| compound | symmetry | theory | result |
|---|---|---|---|
| Sr$_4$Pd$_5$P$_5$ | No. 63 | r2SCAN | colour CIELAB (L*) 67; colour CIELAB (a*) 3; colour CIELAB (b*) 4; colour CIELAB (C*) 5 |
| SrYOsO$_6$ | No. 163 | r2SCAN | nearest neighbours (Os–O) 1.88 Å; nearest neighbours (Y–O) 2.24 Å; nearest neighbours (Sr–O) 2.53 Å |
| Ag$_2$Au$_3$Al$_2$ | No. 12 | r2SCAN | colour CIELAB (L*) 84; colour CIELAB (a*) -1; colour CIELAB (b*) -4; colour CIELAB (C*) 4 |
| Tl3BeF5 | I4/mcm | HSE06 | calculated least direct gap 4.78 eV; calculated band gap with spin-orbit coupling 4.33 eV; calculated least direct gap with spin-orbit coupling 4.55 eV |
| Ba$_2$BeN$_2$ | No. 139 | HSE06 | calculated band gap 1.71 eV |
| SrBi$_2$Cu$_2$O$_4$Se$_2$ | No. 139 | r2SCAN+rVV10 | mean Bader charge (Sr) 1.62 e; mean Bader charge (Bi) 1.82 e; mean Bader charge (Cu) 0.45 e; mean Bader charge (O) -1.23 e; mean Bader charge (Se) -0.61 e |
| Ta$_7$In | No. 65 | r2SCAN | shear modulus 68.3 GPa; Young's modulus 182 GPa; Poisson ratio 0.33; density 15.6 g/cm³; hydrostatic bulk modulus 184 GPa; universal anisotropy index 0.26 |
| VCu$_5$Al$_2$ | No. 123 | r2SCAN | states at the Fermi level per eV per atom of its element (V 3d) 0.66; states at the Fermi level per eV per atom of its element (Cu 3d) 0.052; states at the Fermi level per eV per atom of its element (Al 3p) 0.18 |